Calculated properties

When Te substituting for P in MoPAs (C2/m) (1 in 12) is calculated with vdW-DF3-opt2, the DOS within ~0.4 eV of E_F is 0.362 states/eV per atom.

When a (110)-oriented orthorhombic Zr3AlN surface (#63) (slab thickness = 6.4 Å) is calculated with DFT (r2SCAN), the DOS within ~0.2 eV of E_F is 0.955 states/eV per atom.